Computed values

Formula; Space group; Case; Method; Remark; Result
IrPtNi3Al5; P4mm, no. 99; biaxially strained by -1.2% in the (001) plane; PBEsol+DMFT; -; "largest lasting moment of a d shell in the paramagnet 0.058 μB; largest instantaneous moment of a d shell 0.943 μB; mass enhancement of the quasiparticles 1.104"
La4Ni4Ge2AsP; Imm2; -; PBEsol+DMFT; -; "largest lasting moment of a d shell in the paramagnet 0.082 μB; largest instantaneous moment of a d shell 1.010 μB; mass enhancement of the quasiparticles 1.213"
Co4Ni; Immm; -1% biaxial strain in the (100) plane; PBEsol+DMFT; -; "largest lasting moment of a d shell in the paramagnet 0.755 μB; largest instantaneous moment of a d shell 1.602 μB; mass enhancement of the quasiparticles 2.107"
Mn2FePtPd2; P4mm, no. 99; -; PBEsol+DMFT; not the ground state; "largest lasting moment of a d shell in the paramagnet 3.890 μB; largest instantaneous moment of a d shell 3.986 μB"
AgNiS2; P63/mmc, no. 194; -; PBEsol+DMFT; -; "largest lasting moment of a d shell in the paramagnet 0.258 μB; largest instantaneous moment of a d shell 1.138 μB; mass enhancement of the quasiparticles 1.332"
NiAg2Mn2O6; R3, no. 146; at a pressure of 2 GPa; PBEsol+DMFT; -; "largest lasting moment of a d shell in the paramagnet 2.940 μB; largest instantaneous moment of a d shell 3.124 μB"
Cd2WVN4; P-6m2, no. 187; lattice parameters set to Cd2WMoN4 values; PBEsol+DMFT; -; "largest lasting moment of a d shell in the paramagnet 0.565 μB; largest instantaneous moment of a d shell 1.697 μB; mass enhancement of the quasiparticles 1.762"
hexagonal Laves phase Mn2Co3Ge; P63/mmc, no. 194; biaxially strained by -1% in the (11-20) plane; PBEsol+DMFT; -; "largest lasting moment of a d shell in the paramagnet 3.586 μB; largest instantaneous moment of a d shell 3.736 μB"
V2TaGe6; C222; on the lattice of Hf2TaGe6; PBEsol+DMFT; -; "largest lasting moment of a d shell in the paramagnet 0.499 μB; largest instantaneous moment of a d shell 2.030 μB; mass enhancement of the quasiparticles 1.357"
Cu6SiO8; Fm-3m; at 6 GPa; PBEsol+DMFT; -; "largest lasting moment of a d shell in the paramagnet 0.787 μB; largest instantaneous moment of a d shell 0.918 μB"
Y2Co5P2; P4/mmm; +3% biaxial strain in the (001) plane; PBEsol+DMFT; -; "largest lasting moment of a d shell in the paramagnet 0.531 μB; largest instantaneous moment of a d shell 1.488 μB; mass enhancement of the quasiparticles 1.645"
Y2Ir2Co; Immm, no. 71; at a pressure of 15 GPa; PBEsol+DMFT; -; "largest lasting moment of a d shell in the paramagnet 0.799 μB; largest instantaneous moment of a d shell 1.589 μB; mass enhancement of the quasiparticles 1.852"
Mn5ZnGa4; P4/mmm, no. 123; -; PBEsol+DMFT; -; "largest lasting moment of a d shell in the paramagnet 2.675 μB; largest instantaneous moment of a d shell 3.038 μB"
Mo2Pt2Se5Te3; P3m1; -; PBEsol+DMFT; -; "largest lasting moment of a d shell in the paramagnet 1.391 μB; largest instantaneous moment of a d shell 2.268 μB; mass enhancement of the quasiparticles 1.997"
CrPt7; I4/mmm, no. 139; -1.5% axial strain in the [001] direction; PBEsol+DMFT; -; "largest lasting moment of a d shell in the paramagnet 3.333 μB; largest instantaneous moment of a d shell 3.616 μB"
V5Se2; I4/mmm, no. 139; -; PBEsol+DMFT; -; "largest lasting moment of a d shell in the paramagnet 0.277 μB; largest instantaneous moment of a d shell 1.904 μB; mass enhancement of the quasiparticles 1.311"
Pd2Cu3Au3; P2/m, no. 10; -; PBEsol+DMFT; -; "largest lasting moment of a d shell in the paramagnet 0.022 μB; largest instantaneous moment of a d shell 0.623 μB; mass enhancement of the quasiparticles 1.018"
Cr2HfVN4; R3m; -; PBEsol+DMFT; -; "largest lasting moment of a d shell in the paramagnet 2.496 μB; largest instantaneous moment of a d shell 2.808 μB"
TiVPtS6; Cm; on the lattice of TiVPtSe6; PBEsol+DMFT; -; "largest lasting moment of a d shell in the paramagnet 1.063 μB; largest instantaneous moment of a d shell 1.951 μB; mass enhancement of the quasiparticles 1.961"
Ti2FeIr2PdTl2; P-4m2, no. 115; -; PBEsol+DMFT; -; "largest lasting moment of a d shell in the paramagnet 0.653 μB; largest instantaneous moment of a d shell 1.882 μB; mass enhancement of the quasiparticles 1.431"
Nb3MoN2; P3m1; -; PBEsol+DMFT; -; "largest lasting moment of a d shell in the paramagnet 0.139 μB; largest instantaneous moment of a d shell 1.782 μB; mass enhancement of the quasiparticles 1.114"
FeZr2Ga2; P4/mbm, no. 127; -; PBEsol+DMFT; -; "largest lasting moment of a d shell in the paramagnet 1.487 μB; largest instantaneous moment of a d shell 2.243 μB; mass enhancement of the quasiparticles 2.611"
TaCo; Pm-3m, no. 221; under biaxial strain of -3% in the (001) plane, other dimensions fixed; PBEsol+DMFT; not the ground state; "largest lasting moment of a d shell in the paramagnet 0.535 μB; largest instantaneous moment of a d shell 1.502 μB; mass enhancement of the quasiparticles 1.643"
HfMn3Mg8; P3m1, no. 156; -; PBEsol+DMFT; -; "largest lasting moment of a d shell in the paramagnet 3.851 μB; largest instantaneous moment of a d shell 3.892 μB"